First-principles data

formula, symmetry, system, method, remark, result
Sr2OI2, Ibam, biaxially strained by +1% in the (100) plane, MACE-MPA-0 (machine-learned potential), -, ΔE vs. the undeformed cell 0.736 meV/atom; mean in-plane normal stress in the tension-positive convention 0.356 GPa
WMoN2, Imm2, -1% uniaxial strain along [100], SevenNet-l3i5 (machine-learned potential), -, "ΔE vs. the undeformed cell 1.184 meV/atom; uniaxial stress (+ tensile, − compressive) -3.742 GPa"
TaNbCo4, R-3m, "-3% strain along the [1-100] axis, no transverse cell relaxation", PET-OMat-S (machine-learned potential), -, "ΔE vs. the undeformed cell 14.64 meV/atom; uniaxial stress (+ tensile, − compressive) -12.92 GPa"
Ge3SiO8, C2/m, "ε_[100] = +2.25%, uniaxial", PET-OMat-S+D3(BJ) (machine-learned potential), -, "ΔE vs. the undeformed cell 2.762 meV/atom; uniaxial stress (+ tensile, − compressive) 4.603 GPa"
gamma-Nb4N3, I4/mmm, -0.75% biaxial strain in the (110) plane, PET-OMat-S (machine-learned potential), -, ΔE vs. the undeformed cell 1.810 meV/atom; mean in-plane normal stress in the tension-positive convention -3.284 GPa
InGaPSb, R3m, "ε_[11-20] = -1.5%, uniaxial", SevenNet-l3i5 (machine-learned potential), -, "ΔE vs. the undeformed cell 0.945 meV/atom; uniaxial stress (+ tensile, − compressive) -0.722 GPa"
HfSn3Se6S2, -, "free-standing 2D crystal, +0.75% in-plane biaxial strain", GGA-PBEsol, -, ΔE vs. the undeformed cell 0.877 meV/atom; mean in-plane 2D stress (positive = tensile) 0.555 N/m
NdCd, Pm-3m, "+2% biaxial strain in (110), no Poisson relaxation", SevenNet-l3i5 (machine-learned potential), -, ΔE vs. the undeformed cell 7.901 meV/atom; mean in-plane normal stress in the tension-positive convention 2.088 GPa
KAg2AsO4, I-42m, +1.5% uniaxial strain along [110], GGA-PBE, -, "ΔE vs. the undeformed cell 0.386 meV/atom; uniaxial stress (+ tensile, − compressive) 0.527 GPa"
FeCoSn2, P6/mmm, "+3.6% biaxial strain in the (0001) plane, other dimensions held", MACE-MPA-0 (machine-learned potential), -, ΔE vs. the undeformed cell 37.62 meV/atom; mean in-plane normal stress in the tension-positive convention 8.647 GPa
La3Al3N2O6, Cm, "ε_[001] = -2.4%, uniaxial", PET-OMat-S (machine-learned potential), -, "ΔE vs. the undeformed cell 4.276 meV/atom; uniaxial stress (+ tensile, − compressive) -3.752 GPa"
Pb2SiSe4, P2_1/c, "ε_[001] = +3%, uniaxial", r²SCAN, -, "ΔE vs. the undeformed cell 1.587 meV/atom; uniaxial stress (+ tensile, − compressive) 0.579 GPa"
TaNbRu2, P4/mmm, biaxially strained by -2.4% in the (001) plane, PET-OMat-S (machine-learned potential), -, ΔE vs. the undeformed cell 18.15 meV/atom; mean in-plane normal stress in the tension-positive convention -7.623 GPa
Ca3BN3, P4/mmm, "ε_[100] = +1.5%, uniaxial", GGA-PBEsol, -, "ΔE vs. the undeformed cell 1.449 meV/atom; uniaxial stress (+ tensile, − compressive) 2.265 GPa"
cryolite-type Na3ScF6, -, biaxially strained by +2% in the (001) plane, GGA-PBEsol, -, ΔE vs. the undeformed cell 2.252 meV/atom; mean in-plane normal stress in the tension-positive convention 1.744 GPa
Sn2GeTe3, P-3m1, under +1.2% shear between [1-100] and [0001], PET-OMat-S (machine-learned potential), -, ΔE vs. the undeformed cell 0.587 meV/atom; shear stress σs 0.494 GPa
theta-Al2O3, C2/m, biaxially strained by +2% in the (001) plane, rigid-ion Morse (force field), -, ΔE vs. the undeformed cell 7.993 meV/atom; mean in-plane normal stress in the tension-positive convention 7.250 GPa
W4S7Se, P3m1, "+2.4% strain along the [1-100] axis, no transverse cell relaxation", PBE+D3(BJ), -, "ΔE vs. the undeformed cell 7.078 meV/atom; uniaxial stress (+ tensile, − compressive) 5.466 GPa"
ScTeCl, -, "free-standing 2D crystal, +3.6% in-plane uniaxial strain perpendicular to the shortest lattice vector, other dimensions fixed", DFT-LDA, -, ΔE vs. the undeformed cell 1.197 meV/atom; uniaxial stress (tension positive) 0.267 N/m
In4PAsSb2, P3m1, "-2.25% biaxial strain in (0001), no Poisson relaxation", RPBE, -, ΔE vs. the undeformed cell 10.67 meV/atom; mean in-plane normal stress in the tension-positive convention -2.379 GPa
CdIn2Se4, I-42m, "+2.4% biaxial strain in (001), no Poisson relaxation", MACE-MPA-0 (machine-learned potential), -, ΔE vs. the undeformed cell 6.559 meV/atom; mean in-plane normal stress in the tension-positive convention 1.365 GPa
orthorhombic MgSiN2, Pna21, +1% uniaxial strain along [100], PET-OMat-S (machine-learned potential), -, "ΔE vs. the undeformed cell 0.819 meV/atom; uniaxial stress (+ tensile, − compressive) 2.465 GPa"
LaPd2Ge2, I4/mmm, "ε_[100] = +1%, uniaxial", SevenNet-0 (machine-learned potential), -, "ΔE vs. the undeformed cell 0.436 meV/atom; uniaxial stress (+ tensile, − compressive) 0.705 GPa"
Cr3Fe3Ni2C2, P-4m2, "ε_[110] = +0.8%, uniaxial", PET-OMat-S (machine-learned potential), -, "ΔE vs. the undeformed cell 0.444 meV/atom; uniaxial stress (+ tensile, − compressive) 1.622 GPa"
α-GaAsO4, -, "ε_[11-20] = -0.8%, uniaxial", GGA-PBEsol, -, "ΔE vs. the undeformed cell 0.181 meV/atom; uniaxial stress (+ tensile, − compressive) -0.311 GPa"
CuGaW2O8, P2, -3.6% uniaxial strain along [001], PET-MAD-S 1.6 (machine-learned potential), -, "ΔE vs. the undeformed cell 9.143 meV/atom; uniaxial stress (+ tensile, − compressive) -7.475 GPa"
InAlN2, P3m1, +1.5% uniaxial strain along [0001], GGA-PBE, -, "ΔE vs. the undeformed cell 2.485 meV/atom; uniaxial stress (+ tensile, − compressive) 3.960 GPa"
B3 BeSe, -, "ε_[110] = +1%, uniaxial", MS2, -, "ΔE vs. the undeformed cell 0.688 meV/atom; uniaxial stress (+ tensile, − compressive) 1.442 GPa"
PbSnSeTe, P4/mmm, biaxially strained by -3% in the (001) plane, GGA-PBEsol, -, ΔE vs. the undeformed cell 26.52 meV/atom; mean in-plane normal stress in the tension-positive convention -5.074 GPa
inverse spinel Fe3O4, -, "ε_[111] = -2.4%, uniaxial", CHGNet 0.3.0 (machine-learned potential), not the ground state, "ΔE vs. the undeformed cell 0.476 meV/atom; uniaxial stress (+ tensile, − compressive) -3.390 GPa"
SiGe7, Pmm2, under +1.5% shear between [100] and [010], DFT-LDA, -, ΔE vs. the undeformed cell 0.654 meV/atom; shear stress σs 0.650 GPa
SiC, Amm2, biaxially strained by +1% in the (001) plane, GGA-PBE, -, ΔE vs. the undeformed cell 2.568 meV/atom; mean in-plane normal stress in the tension-positive convention 3.597 GPa